{"compound": "AsBaCu", "space_group": "P6_3/mmc", "system": "neutral missing As atom, 24-site supercell, all Δμ = 0 relative to the elemental phases", "method": "r²SCAN+SOC", "energy of formation [eV]": 3.8}
{"compound": "Zr3Ta2AlC2", "space_group": "P3m1", "system": "neutral Zr vacancy (site 2 of 3), 32-atom cell, from the pure elements", "method": "TM", "remark": "doubtful: it includes the strain energy of another functional's geometry", "energy of formation [eV]": 5.9}
{"compound": "La2Mg2NSb2", "space_group": "I4/mmm", "system": "neutral missing N atom, 35-site supercell, all Δμ = 0 relative to the elemental phases", "method": "r2SCAN", "energy of formation [eV]": 2.5}
{"compound": "Ga4MgRh2", "space_group": "P4_2/mnm", "system": "neutral missing Rh atom, 28-site supercell, all Δμ = 0 relative to the elemental phases", "method": "r2SCAN", "energy of formation [eV]": 2.2}
{"compound": "Ba3PbSn2O9", "space_group": "P-3m1", "system": "neutral Sn vacancy, 30-atom cell, from the pure elements", "method": "MACE-MPA-0 (machine-learned potential)", "energy of formation [eV]": 9.7}
{"compound": "AuCuMg4Rh2", "space_group": "R-3m", "system": "neutral missing Cu atom, 32-site supercell, all Δμ = 0 relative to the elemental phases", "method": "PBEsol", "energy of formation [eV]": 0.5}
{"compound": "Co8NbZr3", "space_group": "Cm", "system": "neutral Zr-on-Co antisite defect (site 4 of 4), 36-site supercell, all Δμ = 0 relative to the elemental phases", "method": "PET-OMat-S (machine-learned potential)", "energy of formation [eV]": 1.1}
{"compound": "Ga2SrYZn2", "space_group": "P-3m1", "system": "neutral Ga-on-Zn antisite defect, 24-site supercell, all Δμ = 0 relative to the elemental phases", "method": "MACE-MPA-0 (machine-learned potential)", "energy of formation [eV]": -0.2}
{"compound": "Sn2SrTe3", "space_group": "Pmc2_1", "system": "neutral Te-on-Sn antisite defect (6-fold site), 24-site supercell, all Δμ = 0 relative to the elemental phases", "method": "PBEsol", "remark": "doubtful", "energy of formation [eV]": 1.4}
{"compound": "CoScSn4", "space_group": "Fmmm", "system": "neutral Sc-on-Sn antisite defect (site 2 of 2), 24-site supercell, all Δμ = 0 relative to the elemental phases", "method": "r2SCAN", "energy of formation [eV]": -1.0}
{"compound": "Ag4Al5Ca2", "space_group": "Fmmm", "system": "neutral missing Ca atom, 33-site supercell, all Δμ = 0 relative to the elemental phases", "method": "r2SCAN", "energy of formation [eV]": 2.8}
{"compound": "BaMgS4Si", "space_group": "P2_1/m", "system": "neutral missing S atom (site 1 of 3), 28-site supercell, all Δμ = 0 relative to the elemental phases", "method": "rVV10", "remark": "doubtful: it includes the strain energy of another functional's geometry", "energy of formation [eV]": 2.4}
{"compound": "AgZn6Zr2", "space_group": "P6/mmm", "system": "neutral missing Zr atom, 27-site supercell, all Δμ = 0 relative to the elemental phases", "method": "PBEsol", "energy of formation [eV]": 2.4}
{"compound": "orthorhombic perovskite KNbO3", "system": "neutral interstitial O, 30-site supercell, all Δμ = 0 relative to the elemental phases", "method": "HSE06", "remark": "doubtful: it includes the strain energy of another functional's geometry", "energy of formation [eV]": 1.8}
{"compound": "Sr2InSbO6", "space_group": "C2/m", "system": "neutral O vacancy (4-fold site), 30-atom cell, from the pure elements", "method": "r2SCAN", "energy of formation [eV]": 4.1}
{"compound": "Ga4MgO8Zn", "space_group": "R3m", "system": "neutral missing O atom (next to 3 Ga and 1 Mg), 28-site supercell, all Δμ = 0 relative to the elemental phases", "method": "HSE06", "energy of formation [eV]": 5.0}
{"compound": "HfMgO6Y2", "space_group": "R3", "system": "neutral missing Y atom (site 2 of 2), 40-site supercell, all Δμ = 0 relative to the elemental phases", "method": "r²SCAN-L", "remark": "doubtful: it includes the strain energy of another functional's geometry", "energy of formation [eV]": 12.6}
{"compound": "LaSc3O6", "space_group": "R3", "system": "neutral Cu interstitial, 40-atom cell, from the pure elements", "method": "MACE-MPA-0 (machine-learned potential)", "energy of formation [eV]": 2.8}
{"compound": "Ca2Mg5Y", "space_group": "I4/mmm", "system": "neutral interstitial Ca, 32-site supercell, all Δμ = 0 relative to the elemental phases", "method": "LDA", "remark": "doubtful: it includes the strain energy of another functional's geometry", "energy of formation [eV]": 1.0}
{"compound": "GeY", "space_group": "C2/c", "system": "neutral C interstitial, 32-atom supercell, Ge-rich conditions", "method": "PBEsol", "energy of formation [eV]": 1.9}
{"compound": "Ga3InSTe3", "space_group": "P3m1", "system": "neutral interstitial Te, 32-site supercell, all Δμ = 0 relative to the elemental phases", "method": "rVV10", "energy of formation [eV]": 1.8}
{"compound": "Ba2Ga3GeZn4", "space_group": "C222", "system": "neutral Ga-on-Zn antisite defect (site 1 of 3), 30-site supercell, all Δμ = 0 relative to the elemental phases", "method": "r2SCAN", "energy of formation [eV]": -0.5}
{"compound": "InPtRh2", "space_group": "I4/mmm", "system": "neutral missing In atom, 32-site supercell, all Δμ = 0 relative to the elemental phases", "method": "HSE06", "remark": "doubtful: it includes the strain energy of another functional's geometry", "energy of formation [eV]": 3.4}
{"compound": "GeSi7Ti3V", "space_group": "P2", "system": "neutral missing Ti atom (next to 10 Si), 36-site supercell, all Δμ = 0 relative to the elemental phases", "method": "MACE-MPA-0 (machine-learned potential)", "energy of formation [eV]": 3.4}